First-principles data

Formula; Symmetry; System; Functional; Remark; Result
two-atom system of uncharged P and Sb in free space; -; lowest electronic state found, head-on collision, vs. center-of-mass energy; scalar-relativistic CCSD(T); not checked against measurements; "distance of closest approach r_0 at E = 1 eV 1.766 angstrom; distance of closest approach r_0 at E = 3 eV 1.702 angstrom; distance of closest approach r_0 at E = 10 eV 1.559 angstrom; distance of closest approach r_0 at E = 30 eV 1.348 angstrom; distance of closest approach r_0 at E = 100 eV 1.055 angstrom; distance of closest approach r_0 at E = 300 eV 0.806 angstrom"
thermal ALD of CoSi2 on Si-terminated CoSi2(111) from Co(iPr-dad)2, then SiH4, then H2; -; doses: 10 Pa for 2 s then 100 Pa for 10 s then 100 Pa for 10 s, with 5 s purges, iPr-dad: 1,4-diisopropyl-1,4-diazabutadiene; a mean-field microkinetic model on optB88-vdW//rev-vdW-DF2 (worse than guessing on published processes); "this model missed its lab check; growth from the precursor alone may be false; the model has no sink for the precursor's carbon, so any that stays limits growth; no growth of CoSi2, with solid SiC favoured; that may be false, as this functional puts deposition too far uphill"; "net areal density of Co atoms added per cycle at 100 °C 0.00 atoms/nm²; net areal density of Si atoms added per cycle at 100 °C 0.00 atoms/nm²"
zinc-blende ZnSe; F-43m; O on Se's site; DD-RSH-CAM; -; "minimum O–Zn interatomic distance in charge state 0 2.07 angstrom; O displacement from the ideal lattice site, charge state 0 0.01 angstrom"
NiSi2; Fm-3m; Ni_i; r2SCAN + dilute-defect thermodynamics; "not checked against measurements; the real crystal may never be dilute in its defects"; low-T effective defect formation energy, E_f^eff, for the on-stoichiometry crystal 2.87 eV
amorphous SiO2 with 4.1 OH per nm²; -; "reaction Ru(dmbd)(CO)3 → Ru(dmbd)(CO)2* + CO (Ru(dmbd)(CO)3 = tricarbonyl(2,3-dimethylbutadiene)ruthenium) at a full inhibitor layer of (dimethylamino)trimethylsilane (bound by SiMe3(NMe2) + H* → SiC3H9* + C2H7N; 2.8 per nm²), less one molecule per cell,, 1.45 nm² cell, gas at 10 Pa"; transition-state theory on ωB97M-V//r2SCAN+rVV10; "not checked against measurements; a spectator ligand has slipped on or left its metal; from a constrained structure, not a true saddle; one patch of a glass that a learned potential made; the constraint may raise the top; the slab has a lower form; the true top may be higher; with estimated vibrations"; "log10 of the site-normalised net rate (s⁻¹) at 150 °C, parallel reactions not considered -27.9; log10 of the site-normalised net rate (s⁻¹) at 250 °C, parallel reactions not considered -23.2; log10 of the site-normalised net rate (s⁻¹) at 350 °C, parallel reactions not considered -20.0"
gaseous MoOI2⁻; -; doublet, anion of: diiodooxomolybdenum; ωB97M-V//ωB97X-D3(BJ); -; quartet–doublet electronic energy gap (E_Q − E_D) 0.24 eV
tetragonal P42/nmc phase of HfO2 with La (6.25% of cation sites) and Y (6.25% of cation sites), charge-balanced by vacancies on 3.12% of the O sublattice; -; zero pressure, one Hf28La2Y2O62 SQS; r2SCAN+rVV10; the tetragonal cell is distorted, and is tetragonal only on average; "average Born effective charge of La 4.23 e; average Born effective charge of Hf 5.20 e; average Born effective charge of Y 3.96 e; average Born effective charge of O -2.61 e"
single-layer SnSe with the SnS-type structure; -; +2% in-plane biaxial strain, relaxed starting from a polar phase; r2SCAN+rVV10; not checked against measurements; "lattice parameter in the armchair direction 4.571 angstrom; zigzag lattice parameter a_zz 4.259 angstrom; thickness t between the top and bottom planes of atoms 2.88 angstrom; off-center displacement of the metal ions along the armchair axis 0.437 angstrom; in-plane P_2D 325 pC/m; cation effective charge over the full polar displacement 4.5 e"